Co14Pd2Si16B [P1], no spin by r2SCAN meta-GGA -> volume per atom 11.7 Å³/atom